DFT results

SrPd₃ (R3̄m)
functional: DFT-r2SCAN
average Bader charge of Sr: 1.37 e
average Bader charge of Pd: -0.46 e

EuGd₂O₄ (Fd3̄m)
functional: DFT-r2SCAN
average Bader charge of Eu: 1.59 e
average Bader charge of Gd: 2.09 e
average Bader charge of O: -1.44 e

Sr2YBiO6 (R-3)
functional: DFT-r2SCAN
average Bader charge of Sr: 1.63 e
average Bader charge of Y: 2.22 e
average Bader charge of Bi: 2.62 e
average Bader charge of O: -1.35 e

KLa2NbO6 (C2/m)
functional: DFT-r2SCAN
average Bader charge of K: 0.84 e
average Bader charge of La: 2.16 e
average Bader charge of Nb: 2.71 e
average Bader charge of O: -1.31 e

CoO2 (Pnnm)
functional: r2SCAN+U
average Bader charge of Co: 1.61 e
average Bader charge of O: -0.81 e

Hf₂RhIrBi₂ (Pm)
functional: DFT-r2SCAN
average Bader charge of Hf: 1.70 e
average Bader charge of Rh: -1.39 e
average Bader charge of Ir: -1.76 e
average Bader charge of Bi: -0.12 e

FeAl₂ (Cmcm)
functional: DFT-r2SCAN
average Bader charge of Fe: -2.09 e
average Bader charge of Al: 1.05 e

Ca₂MnIr₃Ge₄ (P4̄m2)
functional: DFT-r2SCAN
average Bader charge of Ca: 1.43 e
average Bader charge of Mn: 0.64 e
average Bader charge of Ir: -1.27 e
average Bader charge of Ge: 0.08 e

Sr₂PdZn₂P₃ (P6₃/mmc)
functional: DFT-r2SCAN
average Bader charge of Sr: 1.43 e
average Bader charge of Pd: -0.54 e
average Bader charge of Zn: 0.63 e
average Bader charge of P: -1.20 e

ZnSnVF₆ (P3̄1c)
functional: r2SCAN+U
average Bader charge of Zn: 1.51 e
average Bader charge of Sn: 1.71 e
average Bader charge of V: 1.61 e
average Bader charge of F: -0.81 e

stannite-type Cu₂ZnSnS₄
functional: DFT-r2SCAN
average Bader charge of Cu: 0.53 e
average Bader charge of Zn: 0.95 e
average Bader charge of Sn: 1.53 e
average Bader charge of S: -0.89 e

V₂Ru₅As (Pbam)
functional: DFT-r2SCAN
average Bader charge of V: 1.21 e
average Bader charge of Ru: -0.45 e
average Bader charge of As: -0.14 e

Ti₂RuZn (P4/mmm)
functional: DFT-r2SCAN
average Bader charge of Ti: 1.33 e
average Bader charge of Ru: -1.81 e
average Bader charge of Zn: -0.86 e

VCuAl₂ (P4/mmm)
functional: DFT-r2SCAN
average Bader charge of V: 0.26 e
average Bader charge of Cu: -1.33 e
average Bader charge of Al: 0.53 e

YTiBO₅ (C2/c)
functional: DFT-r2SCAN
average Bader charge of Y: 2.28 e
average Bader charge of Ti: 2.37 e
average Bader charge of B: 2.42 e
average Bader charge of O: -1.41 e

C16H17ClO6 (C2)
functional: r2SCAN+rVV10
average Bader charge of C: 0.31 e
average Bader charge of H: 0.14 e
average Bader charge of O: -1.19 e
average Bader charge of Cl: -0.30 e